{"compound": "SiO2(101) (α-cristobalite, 4.9 single silanols/nm²)", "system": "reaction O-SiH2I* + OH → O-SiHI* + H2O (hydrogen abstraction by a radical; following O-H* + SiH2I2 → O-SiH2I* + HI; the grafted Si is bonded to one O of the surface), 1.63 nm² cell", "method": "r2SCAN+rVV10", "remark": "the saddle may be that of another motion", "TS bond length of the new O-H bond [Å]": 2.67, "saddle-point distance R(Si···H) of the bond broken in the reaction [Å]": 1.48}